Computed values

[r2SCAN+rVV10] w-Al₀.₇₅Sc₀.₂₅N with mutually compensating cation and nitrogen vacancies (2.08% and 2.08% of the respective sublattices), σ = 0, single SQS configuration, Al₃₅Sc₁₂N₄₇: mean Al charge state from Bader partitioning, positive for electron loss = 2.49 e, mean Sc charge state from Bader partitioning, positive for electron loss = 1.88 e, mean N charge state from Bader partitioning, positive for electron loss = -2.34 e
[r2SCAN+rVV10] wurtzite AlN with Mg and Zr substituting for 12.5% and 12.5% of all cations, respectively, and occupying entire [0001] cation columns, Al₃₆Mg₆Zr₆N₄₈ cell at its equilibrium lattice parameters: mean Al charge state from Bader partitioning, positive for electron loss = 2.50 e, mean Zr charge state from Bader partitioning, positive for electron loss = 2.31 e, mean Mg charge state from Bader partitioning, positive for electron loss = 1.69 e, mean N charge state from Bader partitioning, positive for electron loss = -2.37 e
[r2SCAN+rVV10] B1-phase AlN with Zn occupying 12.5% and Zr occupying 12.5% of cation sites, σ = 0, single SQS configuration, Al₃₆Zn₆Zr₆N₄₈: mean Al charge state from Bader partitioning, positive for electron loss = 2.53 e, mean Zr charge state from Bader partitioning, positive for electron loss = 2.37 e, mean Zn charge state from Bader partitioning, positive for electron loss = 1.18 e, mean N charge state from Bader partitioning, positive for electron loss = -2.34 e
[r2SCAN+rVV10] Al₀.₇₅Sc₀.₂₅N in the zinc blende structure with calcium occupying 18.8% of the cation sites and compensating vacancies at 6.25% of the nitrogen sites, σ = 0, single SQS configuration, Al₂₇Sc₁₂Ca₉N₄₅: mean Al charge state from Bader partitioning, positive for electron loss = 2.46 e, mean Sc charge state from Bader partitioning, positive for electron loss = 1.84 e, mean Ca charge state from Bader partitioning, positive for electron loss = 1.42 e, mean N charge state from Bader partitioning, positive for electron loss = -2.25 e